First-principles data

Formula; Symmetry; Case; Theory; Remark; Result
amorphous InGaZnO4; -; "Ga atom (bonded to 4 O; 3.57 Å from the defect) at an O vacancy holding one H (charge -1; as H on metal; the missing O was bonded to 3 In; nearest metals In at 1.7 Å, In at 1.8 Å, In at 2.2 Å, Zn at 3.1 Å and In at 3.2 Å)"; DFT (r2SCAN); "not checked against measurements; a learned potential made the glass; it may ionize in a larger cell; metals trap two of the electrons, and in HSE06 such forms are almost never as stable as charge +1; without the cell's charged background, about 0.2 eV higher per unit of positive charge; with the core hole its sign may differ"; "ΔEB(Ga 1s, initial state) with respect to the pristine-film Ga average -0.18 eV; Ga 1s BE shift (initial state only, same atom, defective minus pristine) -0.22 eV"
the reaction SiH(CH3)3* → Si(CH3)3* + H* on Mo(110) precovered with 2.9 (CH3)3CN per nm²; -; 1.75 nm² cell; harmonic transition-state theory on RPBE//rev-vdW-DF2; "the saddle is mainly another motion than the bond's breaking; may be too fast, as any rise to the separated fragments isn't counted; the reactant is unbound in this method, so this means little"; "log10 k_fwd (s⁻¹) at 200 °C -8.5; log10 k_fwd (s⁻¹) at 300 °C -5.2; log10 k_fwd (s⁻¹) at 400 °C -2.8"
non-crystalline In-Ga oxide of metal composition In:Ga = 1:5; -; O atom (bonded to 3 Ga at 1.85 to 1.98 Å), defect-free, quenched sample 5; r2SCAN with semicore states; "such values missed their lab check; a learned potential made the glass"; C_Q (e²qQ/h) of ¹⁷O 5.60 MHz
quartz-type germania; -; N_{O}–Al_{Ge} complex, charge 0, spin 1, about C1 symmetry, nucleus: O with 2 Ge at 1.73 to 1.74 Å, 2.68 Å from the atom with the most spin; PBEsol on HSE06 geometries; -; "isotropic hyperfine interaction with the oxygen-17 nucleus -8.21 MHz; electron–nuclear dipolar coupling constant T for ¹⁷O (A∥ = A_iso + 2T) -2.92 MHz; ¹⁷O NQCC -7.13 MHz; Voronoi atomic spin population ρ 0.039 electrons"
gaseous GaClI; -; name: chloroiodogallium; binary-encounter-Bethe (BEB) theory on Hartree-Fock orbitals with an ωB97M-V threshold; this method missed its lab check; maximum total ionisation cross section by electron impact 11.2 Å²
amorphous SiO2 with 4.1 OH per nm²; -; "band of the bend of OH bonded to Si (mixed with the antisymmetric Si-O stretch of O bonded to two Si; the higher in wavenumber of 2 such; one mode per cell) at the reacting site before the step O-H* + O-SiH3* → (O)2SiH2* + H2 (earlier: SiH3(NiPr2) binds at O-H and loses NiPr2 as HNiPr2), 1.5 nm² cell"; DFT (PBEsol); "not checked against measurements; one small patch, and a learned potential made the glass"; out-of-plane IR intensity per cell 35 km/mol
reaction CoCp(CO)2* → CoCp(CO)* + CO* on Co/Si-terminated CoSi(100) precovered with 5.1 I per nm²; -; 1.56 nm² cell; r2SCAN+rVV10//rev-vdW-DF2; "the same calculation in rev-vdW-DF2 missed its lab check on clean surfaces' barriers; the energy of spin polarization is rev-vdW-DF2's; the slab's lower magnetic state isn't used"; "transition-state energy relative to the adsorbed reactant 0.61 eV; transition-state energy relative to the gas-phase reactant -0.05 eV; difference in gas-referenced transition-state energy between the covered and clean surfaces (covered − clean) 2.12 eV"
amorphous In-Ga-Zn-O (In:Ga:Zn = 4:1:1); -; In atom (bonded to 6 O at 2.15 to 2.24 Å), defect-free, quenched sample 6; LAK on r2SCAN geometries; "such values missed their lab check, which had only other elements; a learned potential made the glass"; C_Q(¹¹⁵In) 71 MHz
bare m-ZrO₂(1̄11) surface; -; "etch step *ZrCl + *O + HCl(g) → *ZrCl-Cl + *O-H, where Cl is shared with Zr (HCl splitting its H-Cl bond; once the site has reacted with 1 HCl), 1.33 nm² cell"; HSE06-D3(BJ)//r2SCAN+rVV10; "not checked against measurements; a barrierless path may exist; a higher saddle may lie on the way; no saddle was found"; barrier height measured from the initial state of the reaction path 0.37 eV
gaseous GaMe2(NHMe); -; name: dimethyl(methylamido)gallium; binary-encounter-Bethe (BEB) theory on G0W0 levels//ωB97X-D3(BJ); not checked against measurements; incident electron energy at maximum ionization cross section 74 eV
3C-silicon carbide; F4̄3m; B_{C}–B_{C} complex, 3C polytype, charge +1, spin 1/2, about Cs symmetry, nucleus: Si with 3 C at 1.88 to 1.89 Å and 1 B at 1.96 Å, 1.96 Å from the atom with the most spin, mean of 2 alike; hybrid DFT (HSE06); "probably depends on the cell's size; the isotropic part lacks core polarization"; "²⁹Si HFC Axx (principal value of smallest magnitude) 4.12 MHz; intermediate-magnitude principal value of the ²⁹Si hyperfine tensor 17.1 MHz; ²⁹Si principal hyperfine coupling constant of largest magnitude 17.7 MHz"
HZO; Pc; Ti_{Hf}–Sc_{Hf} complex, polar orthorhombic phase, Hf and Zr in alternate (001) planes, charge 0, spin 1/2, about C1 symmetry, nucleus: O with 1 Sc at 2.16 Å, 1 Ti at 2.16 Å, 1 Zr at 2.28 Å and 2 O at 2.40 to 2.48 Å, with the most spin; hybrid DFT (HSE06); a lower, rearranged state exists; p-orbital spin population in the atom's PAW sphere 0.646 electrons
non-crystalline Ga-Zn oxide of metal composition Ga:Zn = 1:2; -; "Ga atom (neighbours O at 1.74, 1.76 and 1.79 Å; nearest metal Zn at 3.02 Å; 2.45 Å from the defect) at an O vacancy (charge +2; the missing O was bonded to 1 Ga and 2 Zn; nearest metals Zn at 2.4 Å, Ga at 2.4 Å, Zn at 3.0 Å, Zn at 3.2 Å and Zn at 3.5 Å)"; r2SCAN ΔSCF; "not checked against measurements; a learned potential made the glass; without the cell's charged background, about 0.2 eV higher per unit of positive charge"; ΔEB(Ga 2p) with respect to the pristine-film Ga average 0.70 eV
otherwise H-covered Si(110); -; reaction AlCl3(g) → AlCl2* + Cl* (dissociative adsorption) at two bonded surface atoms (bare Si and bare Si), 1.25 nm² cell; HSE06-D3(BJ)//r2SCAN+rVV10 with a CCSD(T) cluster correction; "r2SCAN+rVV10 missed its lab check on barriers; a higher saddle may lie on the way; the saddle covers only a later part of the step; the saddle covers only part of the step"; activation energy for the back reaction 0.04 eV
zinc-blende ZnS; F-43m; interstitial Ge, in the lowest form on its migration path; DD-r2SCAN; "a rival form or path lies close; not checked against measurements"; "lowest principal value of the force dipole tensor at defect charge q = 0 (positive when it dilates the crystal) 13.6 eV; intermediate eigenvalue of the elastic dipole tensor in charge state 0 (positive for lattice expansion) 13.6 eV; elastic dipole tensor, max. principal value (q = 0, > 0 for expansion) 20.5 eV"
tungsten disilicide; I4/mmm; vacancy-mediated yttrium diffusion, on W's site, paired with a vacancy of W; PBEsol on r2SCAN geometries; "the same calculation in r2SCAN missed its lab check; may not be converged with the cell's size; an upper bound"; Q at fixed vacancy concentration 5.86 eV
vanadium aluminum carbide; P6₃/mmc; Os_{C} center; optB86b-vdW on r2SCAN geometries; not checked against measurements; heat of solution of osmium (references: bulk Os, diamond-phase carbon) 6.19 eV
gallium(III) arsenide; -; Liᵢ–C_{As} complex, charge 0, atom: Li with 1 C at 2.21 Å, 3 As at 2.49 Å and 6 Ga at 2.62 to 2.95 Å, part of the defect; r2SCAN ΔSCF; "such values missed their lab check, which had only other elements; one k-point can split like atoms by about 0.3 eV"; "Li 1s BE shift referenced to the lithium-on-gallium defect with charge -2 2.58 eV; initial-state Li 1s binding-energy shift with respect to the Li_Ga defect with charge -2 2.46 eV; final-state contribution to the Li 1s core-level shift relative to Li on the Ga site in charge state -2 0.12 eV"
pristine (110) face of RuO₂; -; ordered monolayer of the thiol C6H6S (R-SH → RS* + H*, R = phenyl, H* on a surface anion), 2.55 molecules per nm², 1 per cell; optB88-vdW on rev-vdW-DF2 geometries; "not checked against measurements; r2SCAN+rVV10's magnetism here may be an artefact; without spin, though the layer may be magnetic"; average reaction energy per adsorbate (uncoated surface and gas as reference, negative = favourable) -2.74 eV
fluorinated (001) surface of monoclinic HfO₂ with 7.6 bridging F per nm²; -; recoil ejection of F from the surface, kick 50° from the outward normal at a random open azimuth to the F atom, which has 2 F-Hf bonds to the surface and is outermost, 1.06 nm² cell at 0 K; RPBE on r2SCAN geometries; not checked against measurements; frozen-geometry removal energy E_rem of neutral F 6.78 eV
reaction Ir(CH2CHCHCH2)(Cp)* + O* → Ir(CH2CHCHCH2)* + cyclo[CH(O)CHCHCHCH]* on Ir(111) precovered with 7.4 O per nm²; -; 1.61 nm² cell; r2SCAN+rVV10//rev-vdW-DF2; "the same calculation in rev-vdW-DF2 missed its lab check on clean surfaces' barriers; the barrier may be too high, as the path starts above the reactants' lowest state; the path may rise further; only an estimate, as no saddle converged"; transition-state energy relative to the separately adsorbed reactants 2.53 eV
wurtzite GaN; P63mc; Sc on Ga's site next to interstitial F, net spin 1 μB at charge 0 and 0 μB at charge -1; HISS; "one charge is never the lowest (negative U); this method missed its lab check"; "E(0/1-) - E_VBM 0.92 eV; E_CBM - E(0/1-) 3.14 eV"
bilayer of BiTeI (Te-Bi-I from the bottom) on BiTeI (I-Bi-Te from the bottom) sliding from AcB CaB to AcB AbC stacking; -; sites lettered from the bottom, anions in capitals; HSE06-D3(BJ) on r2SCAN+rVV10 geometries; not checked against measurements; "electrostatic potential step change (top − bottom, in vacuum) 74.0 mV; half the magnitude of the change in 2D out-of-plane polarization on switching 0.328 pC/m"
scission of the B–O bond in the borosilicate glass model cluster B(OH)₂-OSi(OH)₃ by aqueous OH⁻; -; 6 further explicit waters, etchant at 1 mol/L, associative path; ωB97M-V/C-PCM//B3LYP-D4; "this method missed its lab check; the change with temperature is unreliable"; lg(k/s⁻¹) per bond from Eyring theory at 80 °C and c(etchant) = 1 mol/L 6.2
aluminum nitride; -; Co_{Al} center, charge +2, no free-carrier scattering, 1e20 defects/cm³, averaged over directions; r2SCAN + T-matrix and Boltzmann transport; this method missed its lab check on dopants that give free carriers; lattice thermal conductivity at room temperature with defect scattering from the mass difference only 219 W/mK
gaseous InH3(AsH3)⁻; -; doublet, rearranged, anion of: (arsine)trihydridoindium; ωB97X-D3(BJ); -; "zero-point energy 0.999 eV; highest harmonic frequency ω_max 2240 cm⁻¹"
Sn; I41/amd; white-tin-type structure, in tension along [001], other stresses relaxed; DFT (r2SCAN); past the first instability in r2SCAN; "smallest tin–tin separation at maximum stress between atoms that were neighbours at zero strain 2.99 Å; length of the longest original Sn–Sn bond at the stress maximum 3.67 Å"
H interstitial in amorphous In-La-O (In:La = 5:1); -; mean over sites, Fermi level at the conduction band minimum, against ½H2; DFT (r2SCAN); "a learned potential made the glass; not checked against measurements"; "ΔEf (charge +1) -0.85 eV; formation energy in charge state -1 (hydride configurations only for charge -1) 1.27 eV"
Nb₄N₃ (niobium nitride); I4/mmm; interstitial silver (Agᵢ) diffusion; HSE06 on r2SCAN geometries; "not checked against measurements; a hybrid on so coarse a k-mesh is unreliable in a metal"; in-plane migration barrier, (001) plane 3.04 eV
C; Fd-3m; Li on C's site, charge +1, spin 1, about C3v symmetry, nucleus: C with 4 C at 1.54 to 1.55 Å, 2.36 Å from the atom with the most spin, mean of 3 alike; hybrid DFT (HSE06); may be spin-contaminated; "principal ¹³C hyperfine coupling constant of smallest magnitude 11.2 MHz; principal ¹³C hyperfine coupling constant of intermediate magnitude 11.3 MHz; largest-magnitude principal value of the ¹³C hyperfine tensor 19.9 MHz; part of the ¹³C hyperfine constant a_iso due to core-electron spin polarization -2.69 MHz"
indium(III) phosphide; -; Sn_{In}–P_{In} complex, charge +1, atom: Sn with 4 P at 2.49 to 2.54 Å, part of the defect; PBEsol ΔSCF on r2SCAN geometries; "such values missed their lab check, which had only other elements; one k-point can split like atoms by about 0.3 eV"; Sn 3d BE shift referenced to the tin-on-indium defect with charge +1 -0.24 eV
sinoite (disilicon dinitride oxide); -; C_{N}–C_{N} complex, charge 0, spin 1, about C1 symmetry, nucleus: N with 3 Si at 1.72 to 1.73 Å, 2.83 Å from the atom with the most spin; r2SCAN on HSE06 geometries; -; "quadrupolar coupling constant CQ for nitrogen-14 -2.03 MHz; Voronoi atomic spin population ρ 0.035 electrons"